Crystal  Space group  System  Functional  Remark  Result
rock-salt InSe  Fm-3m  Sc substituting for In, 12.5% Sc  PBEsol+SOC  doubtful: the k-mesh, or the interpolation on it, may be too coarse  N(E) within ~0.4 eV of E$_{F}$ 0.412 states/eV per atom
SrAg$_{2}$BiF$_{8}$  P$\bar{1}$  Bi$_{Ag}^{0}$, 36-atom cell  r²SCAN-L  -  N(E) within ~0.4 eV of E$_{F}$ 0.505 states/eV per atom
HfTiSi  P31m  -  AM05  -  N(E) within ~0.4 eV of E$_{F}$ 0.664 states/eV per atom
HfZr$_{3}$Se$_{6}$Te$_{2}$  P3m1  V$_{Se}^{0}$ (site 2 of 6), 36-atom cell  HSE06+D3(BJ)  -  N(E) within ~0.4 eV of E$_{F}$ 0.284 states/eV per atom
Ca2ScMoO6  C2/m  N substituting for O (4-fold site), 8.33% N  r²SCAN-L  -  N(E) within ~0.4 eV of E$_{F}$ 0.219 states/eV per atom; electron spin polarization in an energy window around E$_{F}$ 67.09 %; net μ$_{spin}$ per cell 0.997 μ_B; maximum spin magnetic moment on a single atom 0.694 μ_B
InAg$_{8}$Te$_{6}$  P1  far pair  PBEsol  -  N(E) within ~0.4 eV of E$_{F}$ 0.345 states/eV per atom
Al$_{5}$BN$_{3}$As$_{3}$  P3m1  Si$_{As}$ (site 3 of 3), 1 in 12  r2SCAN  -  N(E) within ~0.4 eV of E$_{F}$ 0.094 states/eV per atom
Mg$_{3}$Y$_{3}$CuGe$_{2}$  P$\bar{6}$2m  -  r²SCAN+D3(BJ)-ATM  -  N(E) within ~0.4 eV of E$_{F}$ 0.317 states/eV per atom
TiRu$_{4}$Al$_{3}$  I4/mmm  -  HSE12  -  N(E) within ~0.4 eV of E$_{F}$ 0.489 states/eV per atom
6R-TaSe2  R3m  Cl substituting for Se (site 2 of 4), 1 in 16  LDA  -  N(E) within ~0.4 eV of E$_{F}$ 0.470 states/eV per atom
Fe$_{2}$TlSnO$_{6}$  R3  Si$_{Sn}$, 1 in 4  r2SCAN  doubtful: the cells may differ in a second way, such as a distortion that only some of them made, so their differences needn't come from the stated change  N(E) within ~0.4 eV of E$_{F}$ 0.318 states/eV per atom; electron spin polarization in an energy window around E$_{F}$ -33.23 %; net μ$_{spin}$ per cell 1.994 μ_B
Pt$_{3}$Ag$_{4}$  R3  -  HSE06  -  N(E) within ~0.4 eV of E$_{F}$ 0.412 states/eV per atom
SrNiGe$_{3}$  I4mm  V$_{Ge}^{0}$ (6-fold site), 25-atom cell  HSE06  -  N(E) within ~0.4 eV of E$_{F}$ 0.305 states/eV per atom
HfNbTi$_{2}$O$_{8}$  Pmm2  P$_{O}$ (site 8 of 8), 1 in 16  r2SCAN  -  N(E) within ~0.4 eV of E$_{F}$ 0.255 states/eV per atom
Si$_{2}$GeSn  R$\bar{3}$m  Co$_{Si}$ (next to 3 Ge and 1 Sn), 1 in 16  optB88-vdW  -  N(E) within ~0.4 eV of E$_{F}$ 0.180 states/eV per atom
NpAu$_{2}$Ge$_{2}$  Fmmm  -  r2SCAN  not the ground state  N(E) within ~0.4 eV of E$_{F}$ 0.327 states/eV per atom; electron spin polarization in an energy window around E$_{F}$ 20.56 %; maximum spin magnetic moment on a single atom 3.904 μ_B